DFT results

* intermediate in the aqueous cleavage of the Si-B bond of Si(OH)3-BH3⁻ (a cluster model of boron-doped silicon) by OH⁻, 3 further explicit waters, etchant at 1 mol/L, dissociative path; at this point: with the bond broken and nothing in its place: ωB97M-V/SMD//B3LYP-D4 (remark: continuum solvation is poor at so high a charge) Wiberg bond index (WBI) for the Si-B bond to the departing group 0.13, central Si atomic charge (IAO) 1.80 e, leaving B atom charge (IAO) -0.37 e
* first intermediate in the aqueous cleavage of the Si-B bond of Si(OH)3-BH3⁻ (a cluster model of boron-doped silicon) by water, 3 further explicit waters, in pure water, direct path with no adduct; at this point: with the bond whole: ωB97M-V/SMD//B3LYP-D4 Wiberg bond index (WBI) for the Si-B bond to the departing group 0.36, central Si atomic charge (IAO) 1.85 e, leaving B atom charge (IAO) -0.38 e